Computed values

formula & symmetry & case & functional & remark & result \\
\hline
the first transition state in the aqueous cleavage of the Si-H bond of Si(OH)2F-H by water & - & 3 further explicit waters, in pure water, associative path; at this point: Si-O forms and 2 H transfers & ωB97M-V/SMD//B3LYP-D4 & - & WBI of the Si–H bond to the leaving group 0.82; IAO partial charge of the central Si 1.67 e; charge of the departing H atom in the intrinsic atomic orbital basis -0.25 e; Si-O WBO (bond being formed) 0.51 \\
SiO$_2$ (amorphous, dried, strained and exposed Si, free OH: 1.4/nm²) & - & surface O atom (bonded to H and Si; donating an H bond to S; 1.3 Å below the adsorbate-free surface's top heavy atom) beside reacted EtSH (split into C2H5S (on Si) and H (on O)), coverage 0.69 per nm² & r2SCAN on r2SCAN+rVV10 geometries & one small patch, and a learned potential made the glass; the surface is metastable, as it has a lower form; other products may be lower & ground-state Bader charge of O -1.53 e; O Bader charge (core-hole state, incl. hole charge) -0.89 e \\
Mo located at the Σ7 (0001) twist grain boundary of hcp Ru & - & one solute atom per 1.33 nm² & DFT (PBEsol) & only its sign in r2SCAN was checked against measurements & Rice-Wang embrittlement energy per solute atom, signed negative for embrittlers and positive for cohesion enhancers, solute not redistributed after cleavage 0.03 eV \\
dimerized Si(100) (2×1) fully covered by OH/H pairs, one per dimer, with the OH groups in line along one side of the row & - & surface O atom (bonded to H and Si, and to Al of the adsorbate; donating an H bond to O; level with the adsorbate-free surface's top heavy atom) beside intact adsorbed AlMe2(OiPr), coverage 0.85 per nm² & r2SCAN on r2SCAN+rVV10 geometries & - & ground-state Bader charge of O -1.56 e; O Bader charge (core-hole state, incl. hole charge) -0.96 e \\
clean (110) facet of Mo & - & reaction [C6H17N2Si]* + Mo(C6H6)2 → [C6H17N2Si]Mo(C6H6)* + C6H6 at a full inhibitor layer of bis(dimethylamino)dimethylsilane (bound by SiMe2(NMe2)2 → SiC6H17N2* + ½ H2; 2.0 per nm²), 1.54 nm² cell & rev-vdW-DF2//r2SCAN+rVV10 & not checked against measurements; a spectator ligand has slipped on or left its metal; from a constrained structure, not a true saddle & reaction barrier from the adsorbed state 2.61 eV \\
reaction 3 Mo(C6H6)2(g) + SiH3N(CH3)2(g) → Mo3Si(s) + 6 C6H6(g) + CH3NCH2(g) + 2 H2(g) & - & - & r2SCAN+rVV10//rev-vdW-DF2 & this method missed its lab check, putting depositions too far uphill & E$_{elec}$(products) − E$_{elec}$(reactants) -4.35 eV; Gibbs free energy of reaction at 200 °C and 1 bar partial pressure of each gas -8.02 eV; Gibbs free energy of reaction at 300 °C and 1 bar partial pressure of each gas -8.73 eV; Gibbs free energy of reaction at 400 °C and 1 bar partial pressure of each gas -9.45 eV \\
GeH$_2$(SiH$_3$)-SiH$_3$(aq) & - & before any attack on the bond shown by the dash & ωB97M-V/SMD//B3LYP-D4 & - & WBI of the Ge–Si bond to the leaving group 1; IAO partial charge of the central Ge 0.05 e; charge of the departing Si atom in the intrinsic atomic orbital basis 0.44 e; HOMO energy -9.633 eV; E$_{LUMO}$ (possibly a diffuse state) 1.108 eV \\
CH$_3$CC* dissociation to CH$_2$CC* + H* at the (111) surface of copper & - & - & harmonic transition-state theory on RPBE//rev-vdW-DF2 & - & lg(k$_{fwd}$/s⁻¹) at 200 °C -4.3; lg(k$_{fwd}$/s⁻¹) at 300 °C -1.4; lg(k$_{fwd}$/s⁻¹) at 400 °C 0.6; lg(k$_{rev}$/s⁻¹) at 300 °C, site-normalised, unit coverages 7.4 \\
1,2,4-triazole adsorbed on TiN(111), with a full layer of O in the places of the next N & - & coverage 1.08 per nm², intact & r2SCAN+rVV10 & an idealized termination; a bond of the surface opens & energy cost of deforming the surface to its adsorbed geometry 1.41 eV; adsorbate deformation energy 0.06 eV; interaction energy of the deformed adsorbate and surface -2.26 eV; E$_c$^nl contribution to E$_{ads}$ -0.15 eV \\
Rh & Fm$\bar{3}$m & unsupported 1.1-nm-thick nanosheet with (111) faces, made, 5 atomic layers, with 8 O atoms/nm² adsorbed in an ordered layer on the top face & RPBE on rescaled r2SCAN geometries & not checked against measurements & E$_{ads}$ per O atom (vs. ½ O$_2$, negative = exothermic, ZPE excluded) -1.59 eV \\
oxygen vacancy (V_O) in amorphous indium zinc oxide with In:Zn = 1:5 & - & 150-atom sample no. 4, Fermi level at the conduction band minimum, against ½O2 & DFT (r2SCAN) & a learned potential made the glass; not checked against measurements; corrected for the glass's own relaxation; the neutral vacancy may ionise in a larger cell & minimum formation energy among the sites for charge 0 2.99 eV \\
fluorinated alpha-Al$_2$O$_3$(0001), 15.3 F/nm² & - & ligand transfer F* + AlCl(CH3)2 → CH3* + AlFCl(CH3), which hands CH3 to a top Al atom (originally bonded to 3 O and 3 F), 1.37 nm² cell & transition-state theory on RPBE//r2SCAN+rVV10 & r2SCAN+rVV10 missed its lab check on barriers; a surface atom is also pulled from its site; the products lie above the transition state & log10 of the rate per vacant site in s⁻¹ for barrier crossing from the gas phase, 1 Torr and 150 °C -24.9; log10 of the rate per vacant site in s⁻¹ for barrier crossing from the gas phase, 1 Torr and 250 °C -20.1; log10 of the rate per vacant site in s⁻¹ for barrier crossing from the gas phase, 1 Torr and 350 °C -16.8 \\